DFT results

Calculations on Ti3Te5Se (space group #146) with r2SCAN+rVV10 yield a mean density of states in a window of roughly ±0.2 eV centred on EF of 0.420 states/eV per atom. Calculations on AlB3As4 (space group #160) with GFN1-xTB (tight binding) yield a mean density of states in a window of roughly ±0.2 eV centred on EF of 0.045 states/eV per atom. Calculations on SnHf3 (space group #223) (on the lattice of Nb3Sn) with SCAN+rVV10 yield a mean density of states in a window of roughly ±0.2 eV centred on EF of 0.997 states/eV per atom. Calculations on HfV2N (space group P4/nmm) with HSE06 yield a mean density of states in a window of roughly ±0.2 eV centred on EF of 0.669 states/eV per atom. Calculations on η-Sn4Au (space group #68) (-0.8% biaxial strain in the (010) plane) with AM05 yield a mean density of states in a window of roughly ±0.2 eV centred on EF of 0.439 states/eV per atom, a ΔE vs. the undeformed cell of 0.871 meV per atom and a ⟨σ∥⟩ (tension positive) of -0.602 GPa. With OFR2, we obtain for Zn2Pt2Rh2NbTa (space group #21) a mean density of states in a window of roughly ±0.2 eV centred on EF of 0.355 states/eV per atom. With LAK, we obtain for VWSiGe3 (space group #8) a mean density of states in a window of roughly ±0.2 eV centred on EF of 0.339 states/eV per atom. With r2SCAN+rVV10, we obtain for Al2CoRu (space group #225) a mean density of states in a window of roughly ±0.2 eV centred on EF of 0.412 states/eV per atom, a Fermi-surface average of vF of 5.878 10⁵ m/s, a polarization-averaged intraband plasma energy of 5.970 eV and a direction-averaged ρλ of 10.41 10⁻¹⁶ Ω m². Calculations on BaPt4Ga (space group F-43m) with LDA yield a mean density of states in a window of roughly ±0.2 eV centred on EF of 0.282 states/eV per atom. With PBEsol, we obtain for CdZnAg2Au4 (space group #139) (+3% uniaxial strain along [110], other dimensions held) a mean density of states in a window of roughly ±0.2 eV centred on EF of 0.293 states/eV per atom, a ΔE vs. the undeformed cell of 6.441 meV per atom and a tension-positive uniaxial stress of 3.966 GPa. Calculations on NbRu2RhAl2 (space group P4mm) with revTPSS yield a mean density of states in a window of roughly ±0.2 eV centred on EF of 0.491 states/eV per atom. Calculations on SnInNb (space group #63) with PBEsol yield a mean density of states in a window of roughly ±0.2 eV centred on EF of 0.385 states/eV per atom. With HSE03, we obtain for Sn3Se2Te4 (space group #164) (on the lattice of Zr3Se2Te4) a mean density of states in a window of roughly ±0.2 eV centred on EF of 0.406 states/eV per atom. Calculations on Au2AgIn2Sn (space group P-4m2) (-2.25% biaxial strain in the (001) plane) with HSE06 yield a mean density of states in a window of roughly ±0.2 eV centred on EF of 0.283 states/eV per atom and a ⟨σ∥⟩ (tension positive) of -1.352 GPa. Calculations on Ge2S3Te (space group P3m1) with r2SCAN+rVV10 yield a mean density of states in a window of roughly ±0.2 eV centred on EF of 0.344 states/eV per atom. With r²SCAN, we obtain for Ga2InAg (space group #25) (on the lattice of AgInSn2) (remark: doubtful) a mean density of states in a window of roughly ±0.2 eV centred on EF of 0.493 states/eV per atom and a Fermi-surface average of vF of 7.471 10⁵ m/s. Calculations on CaMgNi4 (space group F-43m) with PBEsol yield a mean density of states in a window of roughly ±0.2 eV centred on EF of 1.069 states/eV per atom. Calculations on NiHf5 (space group #123) with LDA yield a mean density of states in a window of roughly ±0.2 eV centred on EF of 1.044 states/eV per atom. Calculations on Zn2SnPbSb4 (space group I-4) (at 6 GPa) with optB86b-vdW yield a mean density of states in a window of roughly ±0.2 eV centred on EF of 0.074 states/eV per atom. Calculations on HfSiCSn (space group #160) with PBEsol yield a mean density of states in a window of roughly ±0.2 eV centred on EF of 0.675 states/eV per atom and a Fermi-surface average of vF of 2.461 10⁵ m/s. With HSE06, we obtain for Bi2AsN (space group #123) (on the lattice of Y2AsN) a mean density of states in a window of roughly ±0.2 eV centred on EF of 0.193 states/eV per atom and a Fermi-surface average of vF of 6.142 10⁵ m/s. Calculations on Ag2CuAl (space group Pmmm) with WC yield a mean density of states in a window of roughly ±0.2 eV centred on EF of 0.281 states/eV per atom and a Fermi-surface average of vF of 10.97 10⁵ m/s. With r²SCAN, we obtain for Ag5Si (space group #189) a mean density of states in a window of roughly ±0.2 eV centred on EF of 0.339 states/eV per atom, a polarization-averaged intraband plasma energy of 6.867 eV, a Drude ħω_p (ab-plane component) of 6.502 eV, a c-axis unscreened plasma energy of 7.546 eV, a direction-averaged ρλ of 10.15 10⁻¹⁶ Ω m² and a bulk resistivity × MFP, basal plane of 10.49 10⁻¹⁶ Ω m². With HSE06, we obtain for InCuY (space group #194) (on the lattice of ScCuIn) a mean density of states in a window of roughly ±0.2 eV centred on EF of 0.468 states/eV per atom. With HSE06, we obtain for AlWNb (space group #107) a mean density of states in a window of roughly ±0.2 eV centred on EF of 0.268 states/eV per atom and a Fermi-surface average of vF of 5.186 10⁵ m/s. With r²SCAN, we obtain for TiNb3C2Ge2 (space group #156) a mean density of states in a window of roughly ±0.2 eV centred on EF of 0.465 states/eV per atom. With r2SCAN+SOC, we obtain for Ni2Y2Mg (space group #71) (at 1.5 GPa) a mean density of states in a window of roughly ±0.2 eV centred on EF of 0.707 states/eV per atom. With r2SCAN-L, we obtain for SrZn2GaGe (space group Imm2) a mean density of states in a window of roughly ±0.2 eV centred on EF of 0.207 states/eV per atom. With PBEsol, we obtain for YNi2Ga (space group R-3m) a mean density of states in a window of roughly ±0.2 eV centred on EF of 0.594 states/eV per atom, a Fermi-surface average of vF of 4.898 10⁵ m/s, a GH of 45.49 GPa, a VRH Young's modulus of 118.8 GPa, a C11 of 212.6 GPa and a C12 of 88.77 GPa. With PBEsol, we obtain for Ga3BNAs3 (space group Cm) a mean density of states in a window of roughly ±0.2 eV centred on EF of 0.108 states/eV per atom, a GH of 45.52 GPa, a VRH Young's modulus of 115.8 GPa, a VRH Poisson's ratio of 0.272, a polycrystalline longitudinal sound velocity of 5.157 km s⁻¹ and a transverse elastic wave velocity in the polycrystal of 2.887 km s⁻¹. With OFR2, we obtain for Sn2TiHf3 (space group #42) a mean density of states in a window of roughly ±0.2 eV centred on EF of 0.401 states/eV per atom. Calculations on Mg4IrCu (space group I422) (at 2.5 GPa) with PBEsol yield a mean density of states in a window of roughly ±0.2 eV centred on EF of 0.223 states/eV per atom.